First-principles data

A Zn atom (bonded to 4 O; 3.46 Å from the defect) at an O vacancy (charge +2; the missing O was bonded to 2 In and 1 Zn; nearest metals In at 2.2 Å, Zn at 2.5 Å, Ga at 2.9 Å, In at 3.4 Å and Zn at 3.5 Å) in melt-quenched amorphous InGaZnO4 (quench rate 3 K/ps) was studied in r²SCAN (remark: not checked against measurements; a learned potential made the glass; without the cell's charged background, about 0.2 eV higher per unit of positive charge; with the core hole its sign may differ), where its initial-state Zn 1s core-level shift (CLS) from the mean Zn binding energy in the defect-free film equals 0.70 eV and its change in the atom's initial-state Zn 1s binding energy on introducing the defect equals 0.35 eV.
Within r²SCAN, a Zn atom (bonded to 4 O; 3.39 Å from the defect) at an O vacancy holding one H (charge +1; as H on metal; the missing O was bonded to 1 In, 1 Ga and 2 Zn; nearest metals Zn at 2.0 Å, Zn at 2.0 Å, In at 2.2 Å, Ga at 2.5 Å and Zn at 3.4 Å) in a-InGaZnO (In:Ga:Zn = 1:1:2) (remark: not checked against measurements; a learned potential made the glass; without the cell's charged background, about 0.2 eV higher per unit of positive charge; with the core hole its sign may differ) is found to have an initial-state Zn 1s core-level shift (CLS) from the mean Zn binding energy in the defect-free film of 0.30 eV and a change in the atom's initial-state Zn 1s binding energy on introducing the defect of 0.17 eV.
Within r²SCAN, a Zn atom (bonded to 4 O; to 5 O without the defect; 2.74 Å from the defect) at interstitial H (charge -1; as a hydroxyl; nearest metals Zn at 2.4 Å, In at 2.5 Å, Zn at 2.7 Å, Zn at 2.7 Å and In at 2.9 Å) in amorphous In-Ga-Zn oxide (In:Ga:Zn = 2:1:2) (remark: not checked against measurements; a learned potential made the glass; metals trap two of the electrons, and in HSE06 such forms are almost never as stable as charge +1; includes a lasting rearrangement of the glass; without the cell's charged background, about 0.2 eV higher per unit of positive charge; with the core hole its sign may differ) is found to have an initial-state Zn 1s core-level shift (CLS) from the mean Zn binding energy in the defect-free film of 0.41 eV and a change in the atom's initial-state Zn 1s binding energy on introducing the defect of 1.02 eV.
Within r²SCAN, a Zn atom (bonded to 4 O; 2.78 Å from the defect) at an O vacancy (charge +2; the missing O was bonded to 1 Ga and 3 Zn; nearest metals Ga at 2.5 Å, Zn at 2.6 Å, Zn at 2.7 Å, Zn at 2.8 Å and Ga at 3.6 Å) in amorphous oxide of Ga and Zn in the atomic ratio 1:1 (remark: not checked against measurements; a learned potential made the glass; includes a lasting rearrangement of the glass; without the cell's charged background, about 0.2 eV higher per unit of positive charge; with the core hole its sign may differ) is found to have an initial-state Zn 1s core-level shift (CLS) from the mean Zn binding energy in the defect-free film of 0.66 eV and a change in the atom's initial-state Zn 1s binding energy on introducing the defect of 0.57 eV.
A Zn atom (bonded to 3 O; 3.81 Å from the defect) at an O vacancy (charge 0; the missing O was bonded to 1 In, 1 Ga and 1 Zn; nearest metals Ga at 1.4 Å, In at 1.8 Å, Zn at 2.5 Å, In at 3.5 Å and In at 3.5 Å) in a-InGaZnO (In:Ga:Zn = 1:1:4) was studied in r²SCAN (remark: not checked against measurements; a learned potential made the glass; with the core hole its sign may differ), where its initial-state Zn 1s core-level shift (CLS) from the mean Zn binding energy in the defect-free film equals 0.72 eV and its change in the atom's initial-state Zn 1s binding energy on introducing the defect equals 0.00 eV.
A Zn atom (bonded to 4 O; 3.14 Å from the defect) at interstitial H (charge -1; as H on metal; nearest metals Zn at 1.6 Å, Zn at 1.7 Å, Zn at 2.4 Å, Zn at 2.6 Å and Zn at 3.1 Å) in amorphous In-Zn oxide (In:Zn = 1:5) was studied in r²SCAN (remark: not checked against measurements; a learned potential made the glass; usually not the lowest form at this charge; without the cell's charged background, about 0.2 eV higher per unit of positive charge; with the core hole its sign may differ), where its initial-state Zn 1s core-level shift (CLS) from the mean Zn binding energy in the defect-free film equals -0.27 eV and its change in the atom's initial-state Zn 1s binding energy on introducing the defect equals 0.05 eV.
Within r²SCAN, a Zn atom (with a share of the trapped electrons; neighbours O at 1.88 and 2.03 Å; H at 1.76 Å; nearest metal In at 2.68 Å; 1.47 Å from the defect) at an O vacancy holding one H (charge -1; as H on metal; the missing O was bonded to 2 In and 2 Zn; nearest metals Zn at 1.5 Å, In at 2.1 Å, In at 2.2 Å, Zn at 2.4 Å and In at 3.4 Å) in amorphous In-Ga-Zn oxide (In:Ga:Zn = 2:1:1) (remark: not checked against measurements; a learned potential made the glass; it may ionize in a larger cell; metals trap two of the electrons, and in HSE06 such forms are almost never as stable as charge +1; without the cell's charged background, about 0.2 eV higher per unit of positive charge; with the core hole its sign may differ) is found to have an initial-state Zn 1s core-level shift (CLS) from the mean Zn binding energy in the defect-free film of 1.26 eV and a change in the atom's initial-state Zn 1s binding energy on introducing the defect of 1.37 eV.
Within r²SCAN, a Zn atom (bonded to 4 O; 2.47 Å from the defect) at interstitial H (charge -1; as a hydroxyl; nearest metals Zn at 2.4 Å, Zn at 2.5 Å, Zn at 2.8 Å, In at 2.9 Å and Ga at 2.9 Å) in amorphous In-Ga-Zn oxide (In:Ga:Zn = 1:3:2) (remark: not checked against measurements; a learned potential made the glass; metals trap two of the electrons, and in HSE06 such forms are almost never as stable as charge +1; without the cell's charged background, about 0.2 eV higher per unit of positive charge; with the core hole its sign may differ) is found to have an initial-state Zn 1s core-level shift (CLS) from the mean Zn binding energy in the defect-free film of -0.30 eV and a change in the atom's initial-state Zn 1s binding energy on introducing the defect of -0.55 eV.